{"compound": "SrNiAl2", "space_group": "R-3m", "method": "MACE-MPA-0 (machine-learned potential)", "formation energy [eV/atom]": -0.37}
{"compound": "SrAu2SnSe4", "space_group": "I222", "method": "PBEsol", "formation energy [eV/atom]": -0.62}
{"compound": "Ga2Se2S3", "space_group": "Cm", "method": "HSE06", "formation energy [eV/atom]": -0.45}
{"compound": "Zn6SiGe2O12", "space_group": "P1", "method": "PBEsol", "formation energy [eV/atom]": -1.76}
{"compound": "Pb4Sn4S4TeSe3", "space_group": "Cm", "method": "N12", "formation energy [eV/atom]": -0.38}
{"compound": "YBi2Cu3O6", "space_group": "C2/m", "method": "HSE06", "formation energy [eV/atom]": -1.43}
{"compound": "PtAu", "space_group": "P4/nmm", "method": "PBEsol", "formation energy [eV/atom]": 0.03}
{"compound": "Zr3SeS", "space_group": "Cmcm", "method": "r²SCAN+rVV10", "remark": "doubtful: it includes the strain energy of another functional's geometry", "formation energy [eV/atom]": -1.35}
{"compound": "V2MnRu3", "space_group": "P4/mmm", "method": "r2SCAN", "remark": "not the ground state", "formation energy [eV/atom]": -0.34}
{"compound": "Sc3PdGa5", "space_group": "P-62m", "method": "r²SCAN+SOC", "remark": "doubtful: it includes the strain energy of another functional's geometry", "formation energy [eV/atom]": -0.81}
{"compound": "NaRaIrH6", "space_group": "F-43m", "method": "HSE06", "formation energy [eV/atom]": -0.58}
{"compound": "Ti5TaRu6", "space_group": "Immm", "method": "PBEsol", "formation energy [eV/atom]": -0.70}
{"compound": "Mg2Ta4Se3S5", "space_group": "Pm", "method": "r2SCAN", "formation energy [eV/atom]": -1.24}
{"compound": "CSi2Ge", "space_group": "Pmn21", "method": "PBEsol", "formation energy [eV/atom]": 0.23}
{"compound": "Ta2MoGe2Si4", "space_group": "C2", "method": "LDA", "remark": "doubtful: it includes the strain energy of another functional's geometry", "formation energy [eV/atom]": -0.43}
{"compound": "NbI5", "space_group": "P21/c", "method": "HSE06+D3(BJ)", "formation energy [eV/atom]": -0.84, "observed": "NbI5 (phase not stated): formation enthalpy = -268.6 kJ/mol (298 K)"}